DFT-r2SCAN predicts that orthorhombic CdPb3S2Se2 (space group #25) has a density of 7.505 g/cm³, a mean distance to the nearest neighbour of 2.914 Å, a lattice constant a of 4.198 Å, a lattice constant b of 5.980 Å, a lattice constant c of 8.428 Å and a mean distance from the Cd site to its 6 nearest neighbours of 2.901 Å.
RPA@r²SCAN gives trigonal Zr3W2AlC2 (space group #156) an energy of formation of -0.3 eV/atom.
MACE-MPA-0 (machine-learned potential) predicts that tetragonal ordered AgGe0.5Sn0.5 (space group #123) has a lowest optical phonon at the zone centre (negative if imaginary) of 45.01 cm⁻¹.
GW (G₀W₀@PBEsol) predicts that γ-InSe (under 3 GPa) has a theoretical band gap of 1.1 eV. Experimentally, InSe (γ, R3m) at ambient pressure has a band gap of 1.25 eV (single crystal, 298 K, PL peak energy, exfoliated multilayer flake about 20 nm thick, photoluminescence).
DFT-r2SCAN predicts that tetragonal Au2CuSbSe4 (space group #121) (under 1.5 GPa) has a density of states within about 0.2 eV of the Fermi level of 0.401 states/eV per atom.
DFT-PBEsol predicts that Ca4SeTe3 (space group Cmmm) (remark: doubtful) has a mean electron mass of 0.34 m_e.
DFT-HSE06 gives tetragonal ordered Al0.5In0.5Sb (space group #115) a theoretical band gap of 1.2 eV.
DFT-r2SCAN predicts that orthorhombic HfTa3Pt8 (space group #71) has a density of states within about 0.4 eV of the Fermi level of 0.308 states/eV per atom and a highest zone-centre vibration of the computed cell of 178.9 cm⁻¹.
DFT-HSE06 gives orthorhombic K2OsO2Br2Cl2 (space group #69) a density of 3.658 g/cm³, a mean distance to the nearest neighbour of 2.425 Å, a lattice constant a of 8.996 Å, a lattice constant b of 10.10 Å, a lattice constant c of 10.62 Å and a mean distance from Cl to its nearest neighbour of 2.396 Å.
DFT-r2SCAN gives hexagonal TiSe (space group #187) a bulk modulus of 123 GPa.
rVV10 predicts that orthorhombic FeCl4 (space group #65) has a volume of 22 Å³/atom.
PET-MAD-S 1.6+D3(BJ) (machine-learned potential) predicts that NaAgF2 (space group R-3m) has a volume of 15 Å³/atom.
DFT-PBEsol predicts that orthorhombic Ag2CuIn (space group #25) has a lowest optical phonon at the zone centre (negative if imaginary) of 88.74 cm⁻¹.
DFT-HSE06 gives Cu4SnGeS6 (space group Cm) (+3% biaxial strain in the (100) plane) a theoretical band gap of 0.7 eV.
DFT-PBEsol predicts that orthorhombic CuCd (space group #62) (lattice parameters set to PdCd values) has a density of states within about 0.2 eV of the Fermi level of 0.324 states/eV per atom.
DFT (LDA) gives Ca2InGaP2 (space group P4mm) (at 3 GPa) a density of states within about 0.2 eV of the Fermi level of 0.267 states/eV per atom.